Relaxed structures from a DFT study of GaMe3 adsorbed on α-cristobalite SiO2(101) with 4.9 Si-H per nm²

They can include metastable forms and reference structures, such as a clean host or a free molecule. Learned potentials proposed many of the starting structures, and made any amorphous part.

A slab (C3GaH25O56Si32), relaxed in r2SCAN+rVV10 with the first 40 atoms held:
117
Lattice="12.8567 0 0 -2.0524 12.6918 0 0 0 29" pbc="T T F"
H 7.08 2.814 5
H 3.353 5.987 5
H -0.375 9.16 5
H 8.755 12.333 5
H 1.73 0.184 5.474
H 10.859 3.357 5.474
H 7.132 6.53 5.474
H 3.405 9.703 5.474
O 5.86 1.102 6.332
O 2.133 4.275 6.332
O 11.262 7.448 6.332
O 7.535 10.621 6.332
Si 6.589 2.542 6.355
Si 2.862 5.715 6.355
Si -0.866 8.888 6.355
Si 8.264 12.061 6.355
Si 2.254 0.294 6.843
O 9.267 0.518 6.773
Si 11.383 3.467 6.843
O 5.539 3.691 6.773
Si 7.656 6.64 6.843
O 1.812 6.864 6.773
Si 3.929 9.813 6.843
O 10.941 10.037 6.773
O 0 2.816 6.898
O 9.129 5.989 6.898
O 5.402 9.162 6.898
O 1.675 12.335 6.898
Si 5.232 0.017 7.345
O 2.383 1.84 7.29
Si 1.505 3.19 7.345
O 11.512 5.013 7.29
Si 10.634 6.363 7.345
O 7.785 8.186 7.29
Si 6.907 9.536 7.345
O 4.058 11.358 7.29
O 7.806 2.577 7.414
O 4.078 5.75 7.414
O 0.351 8.923 7.414
O 9.48 12.096 7.414
Si 9.103 1.719 7.844
Si 5.376 4.893 7.845
Si 1.649 8.064 7.844
Si 10.778 11.236 7.846
O 10.408 2.673 7.865
O 6.68 5.847 7.864
O 2.953 9.019 7.865
O -0.775 12.191 7.865
O 5.264 0.648 8.833
O 1.539 3.828 8.83
O 10.68 6.985 8.834
O 6.934 10.169 8.832
O 8.895 1.129 9.33
O 5.173 4.304 9.331
O 1.443 7.47 9.328
O 10.583 10.633 9.335
Si 4.685 0.396 10.317
O 0.167 2.172 10.308
Si 0.955 3.583 10.313
Si 10.104 6.759 10.321
Si 6.368 9.925 10.322
O 1.866 11.664 10.322
O 9.307 5.354 10.358
O 5.617 8.495 10.352
O 3.654 1.572 10.711
O -0.063 4.769 10.711
O 9.108 7.98 10.674
O 5.337 11.099 10.72
Si 9.489 1.314 10.821
Si 5.767 4.475 10.825
Si 2.049 7.646 10.816
Si -1.673 10.845 10.819
O 10.95 0.634 10.921
O 7.232 3.805 10.923
O 3.514 6.976 10.905
O -0.218 10.166 10.96
O 9.65 2.875 11.213
O 5.923 6.032 11.236
O 2.203 9.205 11.21
O -1.532 12.412 11.176
Si 12.462 1.049 11.329
O 5.879 0.419 11.407
O 2.148 3.587 11.404
Si 8.74 4.209 11.355
O 11.296 6.782 11.411
Si 5.02 7.371 11.355
O 7.58 9.973 11.393
Si 1.311 10.546 11.354
O 8.489 0.573 11.846
Si 3.473 2.748 11.819
O 4.762 3.727 11.841
Si -0.241 5.937 11.829
O 1.054 6.908 11.848
Si 8.891 9.12 11.806
Si 5.153 12.278 11.825
O 10.179 10.128 11.882
H 12.527 1.544 12.71
H 8.792 4.69 12.744
H 5.056 7.867 12.738
H 1.407 11.041 12.733
H 8.706 8.511 13.121
H 3.297 2.189 13.163
H -0.418 5.369 13.168
H 4.982 11.721 13.17
H -0.476 12.291 13.502
H -0.569 8.644 13.666
H 8.379 11.41 13.976
H 10.833 7.913 14.363
C -1.305 8.726 14.47
Ga 10.732 10.512 14.455
C -0.907 12.065 14.477
H 0.636 0.271 14.832
C 8.836 10.887 14.822
H 8.236 10.003 15.039
H -0.073 11.852 15.151
H -0.768 8.58 15.412
H 8.769 11.565 15.677

A slab (C3GaH25O56Si32), relaxed in r2SCAN+rVV10 with the first 40 atoms held:
117
Lattice="12.8567 0 0 -2.0524 12.6918 0 0 0 29" pbc="T T F"
H 7.08 2.814 5
H 3.353 5.987 5
H -0.375 9.16 5
H 8.755 12.333 5
H 1.73 0.184 5.474
H 10.859 3.357 5.474
H 7.132 6.53 5.474
H 3.405 9.703 5.474
O 5.86 1.102 6.332
O 2.133 4.275 6.332
O 11.262 7.448 6.332
O 7.535 10.621 6.332
Si 6.589 2.542 6.355
Si 2.862 5.715 6.355
Si -0.866 8.888 6.355
Si 8.264 12.061 6.355
Si 2.254 0.294 6.843
O 9.267 0.518 6.773
Si 11.383 3.467 6.843
O 5.539 3.691 6.773
Si 7.656 6.64 6.843
O 1.812 6.864 6.773
Si 3.929 9.813 6.843
O 10.941 10.037 6.773
O 0 2.816 6.898
O 9.129 5.989 6.898
O 5.402 9.162 6.898
O 1.675 12.335 6.898
Si 5.232 0.017 7.345
O 2.383 1.84 7.29
Si 1.505 3.19 7.345
O 11.512 5.013 7.29
Si 10.634 6.363 7.345
O 7.785 8.186 7.29
Si 6.907 9.536 7.345
O 4.058 11.358 7.29
O 7.806 2.577 7.414
O 4.078 5.75 7.414
O 0.351 8.923 7.414
O 9.48 12.096 7.414
Si 9.104 1.717 7.846
Si 5.376 4.893 7.844
Si 1.649 8.065 7.845
Si 10.778 11.237 7.844
O 10.407 2.672 7.866
O 6.68 5.846 7.864
O 2.953 9.02 7.864
O -0.774 12.192 7.865
O 5.26 0.649 8.833
O 1.537 3.821 8.833
O 10.668 7.001 8.83
O 6.954 10.158 8.834
O 8.909 1.114 9.335
O 5.167 4.303 9.329
O 1.446 7.477 9.331
O 10.572 10.642 9.328
Si 4.694 0.405 10.322
O 0.193 2.144 10.32
Si 0.959 3.568 10.317
O 9.297 5.343 10.308
Si 10.085 6.754 10.314
Si 6.378 9.931 10.32
O 5.581 8.526 10.357
O 1.892 11.666 10.352
O 3.663 1.579 10.721
O -0.073 4.743 10.712
O 9.067 7.94 10.713
O 5.382 11.153 10.674
Si 9.51 1.325 10.819
Si 5.762 4.487 10.821
Si 2.04 7.647 10.825
Si -1.678 10.817 10.815
O 7.223 3.807 10.92
O 3.506 6.978 10.922
O -0.212 10.148 10.903
O 10.965 0.647 10.96
O 9.65 2.891 11.177
O 5.923 6.048 11.213
O 2.197 9.204 11.237
O -1.523 12.377 11.209
Si 8.735 4.221 11.329
O 5.907 0.453 11.393
Si 12.495 1.026 11.353
O 2.152 3.591 11.407
O 11.279 6.758 11.403
Si 5.014 7.382 11.355
O 7.569 9.954 11.411
Si 1.294 10.542 11.354
Si 3.479 2.758 11.826
O 4.762 3.746 11.845
Si -0.254 5.919 11.82
O 1.036 6.898 11.84
Si 8.89 9.109 11.829
O 10.185 10.08 11.848
Si 5.166 12.292 11.806
O 8.506 0.607 11.883
H 12.593 1.521 12.732
H 8.799 4.716 12.71
H 5.066 7.863 12.743
H 1.328 11.039 12.738
H 4.981 11.682 13.122
H 3.308 2.202 13.171
H -0.429 5.361 13.163
H 8.712 8.543 13.169
H 10.705 2.774 13.496
H 8.562 11.814 13.655
H 6.723 1.896 13.98
H 7.112 11.085 14.365
Ga 9.073 0.992 14.46
C 10.293 2.542 14.478
C 7.835 11.895 14.467
C 7.176 1.37 14.826
H 9.79 3.437 14.848
H 6.575 0.487 15.039
H 11.14 2.325 15.135
H 8.381 11.745 15.402
H 7.109 2.046 15.682

A slab (C3GaH25O56Si32), relaxed in r2SCAN+rVV10 with the first 40 atoms held:
117
Lattice="12.8567 0 0 -2.0524 12.6918 0 0 0 29" pbc="T T F"
H 7.08 2.814 5
H 3.353 5.987 5
H -0.375 9.16 5
H 8.755 12.333 5
H 1.73 0.184 5.474
H 10.859 3.357 5.474
H 7.132 6.53 5.474
H 3.405 9.703 5.474
O 5.86 1.102 6.332
O 2.133 4.275 6.332
O 11.262 7.448 6.332
O 7.535 10.621 6.332
Si 6.589 2.542 6.355
Si 2.862 5.715 6.355
Si -0.866 8.888 6.355
Si 8.264 12.061 6.355
Si 2.254 0.294 6.843
O 9.267 0.518 6.773
Si 11.383 3.467 6.843
O 5.539 3.691 6.773
Si 7.656 6.64 6.843
O 1.812 6.864 6.773
Si 3.929 9.813 6.843
O 10.941 10.037 6.773
O 0 2.816 6.898
O 9.129 5.989 6.898
O 5.402 9.162 6.898
O 1.675 12.335 6.898
Si 5.232 0.017 7.345
O 2.383 1.84 7.29
Si 1.505 3.19 7.345
O 11.512 5.013 7.29
Si 10.634 6.363 7.345
O 7.785 8.186 7.29
Si 6.907 9.536 7.345
O 4.058 11.358 7.29
O 7.806 2.577 7.414
O 4.078 5.75 7.414
O 0.351 8.923 7.414
O 9.48 12.096 7.414
Si 9.104 1.717 7.846
Si 5.376 4.893 7.844
Si 1.649 8.065 7.845
Si 10.778 11.237 7.844
O 10.407 2.672 7.866
O 6.68 5.846 7.864
O 2.953 9.02 7.864
O -0.774 12.192 7.865
O 5.259 0.65 8.832
O 1.538 3.822 8.833
O 10.668 7.001 8.83
O 6.953 10.158 8.834
O 8.909 1.113 9.334
O 5.168 4.303 9.33
O 1.446 7.477 9.331
O 10.572 10.642 9.328
Si 4.695 0.405 10.322
O 0.195 2.143 10.319
Si 0.96 3.567 10.317
O 9.297 5.344 10.308
Si 10.086 6.754 10.314
Si 6.379 9.932 10.321
O 5.583 8.526 10.359
O 1.894 11.666 10.353
O 3.663 1.578 10.722
O -0.073 4.742 10.713
O 9.068 7.94 10.713
O 5.382 11.152 10.677
Si 9.512 1.325 10.818
Si 5.763 4.486 10.821
Si 2.041 7.647 10.825
Si -1.677 10.817 10.815
O 7.224 3.806 10.919
O 3.507 6.978 10.921
O -0.211 10.148 10.902
O 10.966 0.647 10.959
O 9.651 2.892 11.175
O 5.924 6.047 11.214
O 2.197 9.203 11.237
O -1.522 12.377 11.209
Si 8.736 4.22 11.328
O 5.908 0.455 11.392
Si 12.495 1.026 11.353
O 2.153 3.591 11.407
O 11.28 6.758 11.403
Si 5.015 7.381 11.356
O 7.571 9.956 11.41
Si 1.294 10.542 11.354
Si 3.48 2.758 11.826
O 4.763 3.744 11.846
Si -0.253 5.919 11.82
O 1.037 6.897 11.84
Si 8.891 9.109 11.829
O 10.186 10.08 11.848
Si 5.166 12.293 11.807
O 8.508 0.608 11.881
H 12.592 1.521 12.731
H 8.8 4.715 12.71
H 5.065 7.862 12.744
H 1.328 11.039 12.738
H 4.98 11.687 13.124
H 3.308 2.202 13.171
H -0.429 5.361 13.164
H 8.713 8.545 13.169
H 10.704 2.793 13.492
H 8.512 11.817 13.694
H 6.731 1.978 13.912
H 7.055 11.12 14.422
Ga 9.05 1.032 14.457
C 10.299 2.56 14.477
C 7.786 11.925 14.505
C 7.153 1.448 14.773
H 9.814 3.461 14.856
H 6.529 0.577 14.975
H 11.149 2.326 15.123
H 8.333 11.789 15.443
H 7.076 2.13 15.624

A slab (C3GaH25O56Si32), relaxed in r2SCAN+rVV10 with the first 40 atoms held:
117
Lattice="12.8567 0 0 -2.0524 12.6918 0 0 0 29" pbc="T T F"
H 7.08 2.814 5
H 3.353 5.987 5
H -0.375 9.16 5
H 8.755 12.333 5
H 1.73 0.184 5.474
H 10.859 3.357 5.474
H 7.132 6.53 5.474
H 3.405 9.703 5.474
O 5.86 1.102 6.332
O 2.133 4.275 6.332
O 11.262 7.448 6.332
O 7.535 10.621 6.332
Si 6.589 2.542 6.355
Si 2.862 5.715 6.355
Si -0.866 8.888 6.355
Si 8.264 12.061 6.355
Si 2.254 0.294 6.843
O 9.267 0.518 6.773
Si 11.383 3.467 6.843
O 5.539 3.691 6.773
Si 7.656 6.64 6.843
O 1.812 6.864 6.773
Si 3.929 9.813 6.843
O 10.941 10.037 6.773
O 0 2.816 6.898
O 9.129 5.989 6.898
O 5.402 9.162 6.898
O 1.675 12.335 6.898
Si 5.232 0.017 7.345
O 2.383 1.84 7.29
Si 1.505 3.19 7.345
O 11.512 5.013 7.29
Si 10.634 6.363 7.345
O 7.785 8.186 7.29
Si 6.907 9.536 7.345
O 4.058 11.358 7.29
O 7.806 2.577 7.414
O 4.078 5.75 7.414
O 0.351 8.923 7.414
O 9.48 12.096 7.414
Si 9.104 1.719 7.845
Si 5.376 4.892 7.844
Si 1.649 8.063 7.846
Si 10.778 11.239 7.844
O 10.408 2.674 7.865
O 6.68 5.846 7.865
O 2.952 9.018 7.866
O -0.774 12.192 7.864
O 5.266 0.652 8.831
O 1.552 3.812 8.834
O 10.658 6.997 8.831
O 6.94 10.168 8.833
O 8.9 1.131 9.331
O 5.171 4.298 9.329
O 1.452 7.459 9.334
O 10.572 10.649 9.33
Si 4.685 0.404 10.314
Si 0.975 3.583 10.32
Si 10.097 6.751 10.322
O 5.596 8.487 10.316
Si 6.361 9.911 10.316
O 1.846 11.683 10.311
O 0.184 2.175 10.355
O 9.348 5.319 10.352
O 3.665 1.589 10.713
O -0.026 4.798 10.678
O 9.064 7.922 10.725
O 5.328 11.086 10.712
Si 9.495 1.3 10.825
Si 5.778 4.473 10.816
Si 2.056 7.663 10.819
Si -1.692 10.832 10.822
O 10.961 0.631 10.92
O 7.243 3.803 10.904
O -0.231 10.152 10.926
O 3.512 6.987 10.953
O 9.65 2.856 11.238
O 5.933 6.032 11.213
O 2.194 9.229 11.181
O -1.531 12.393 11.216
Si 1.283 10.561 11.332
O 5.878 0.411 11.404
Si 12.469 1.035 11.355
O 2.169 3.608 11.41
Si 8.749 4.196 11.355
O 11.313 6.801 11.387
Si 5.038 7.373 11.351
O 7.553 9.934 11.408
O 8.492 0.548 11.839
Si 3.489 2.76 11.826
O 4.782 3.733 11.847
Si -0.239 5.942 11.806
Si 8.881 9.103 11.829
O 10.162 10.092 11.845
Si 5.15 12.262 11.819
O 1.059 6.936 11.881
H 12.518 1.52 12.742
H 8.784 4.693 12.738
H 5.127 7.874 12.728
H 1.355 11.054 12.715
H -0.43 5.338 13.124
H 3.311 2.199 13.168
H 8.709 8.549 13.174
H 4.973 11.704 13.163
H 3.083 9.191 13.536
H -0.696 8.727 13.61
H 2.423 5.236 13.945
H 11.632 7.323 14.548
Ga 1.377 7.487 14.499
C -0.485 8.124 14.498
C 2.809 8.843 14.532
C 1.913 5.625 14.831
H 3.709 8.448 15.005
H 1.083 4.958 15.065
H 2.477 9.719 15.093
H -0.639 8.774 15.364
H 2.631 5.588 15.654
